Calculations on MgZn₂S₃ (space group Cmc2₁) with DFT-r2SCAN yield a ΔHf of -1.2 eV/atom. With the Bethe-Salpeter equation (on r²SCAN's bands), we obtain for CaSeO₄ (calcium selenate) (space group I4₁/a) a BSE binding energy of the lowest singlet exciton of 1.488 eV, an energy of the lowest singlet exciton relative to the lowest triplet of 534.3 meV, an oscillator strength f of the lowest-energy bright exciton, maximized over light polarization of 0.5 per nm³, a first bright exciton's total oscillator strength of 0.34 per nm³, an energy of the first non-dark singlet exciton relative to the lowest singlet of 147 meV and an energy separation from S1 to the first bright excitonic state of 147 meV. With DFT-r2SCAN, we obtain for BaYZn₃GaO₇ (space group P6₃mc) a magnetization M of 0.0 μB per atom. With r²SCAN+U, we obtain for MgScTi(PO₄)₃ (space group R3c) a bulk modulus B0 of 126 GPa. With DFT-r2SCAN, we obtain for byströmite (magnesium antimonate) an electronic dielectric permittivity εel (r2SCAN meta-GGA) of 3.82. With HSE06+D3, we obtain for La₂TeS₂ (space group P-3m1) a calculated lowest direct bandgap of 2.96 eV, a calculated band gap with SOC of 2.48 eV, a mass per unit volume of 5.41 g/cm³ and an energy relative to competing phases of 2 meV/atom. Calculations on RhPt₃ (space group I4/mmm) with DFT-r2SCAN yield a volume of 15 Å³/atom. Calculations on Sc₃InS₆ (space group C2/c) (temperature: 300) with r²SCAN+rVV10 yield a c-axis κ_lat at room temperature from first-principles Boltzmann transport (r²SCAN) of 2.75 W/m·K. With DFT-PBEsol, we obtain for BaIn₂ (space group Imma) a ρ(300 K) of 37 μΩ·cm. With DFT-r2SCAN, we obtain for Zr3TaFe8 (space group R3m) a shear modulus of 91 GPa and an E-modulus of 226 GPa. With r²SCAN+rVV10, we obtain for the (2-1-13) Nb₈Fe surface (space group R-3) a surface energy γ of 2.5 J/m^2. With the RPA on formation and cohesion (on r²SCAN's orbitals), we obtain for SrAg2 (space group Imma) a formation energy from exact exchange plus RPA correlation (EXX+RPA) of -0.25 eV/atom and an E_coh (RPA) of 2.59 eV/atom.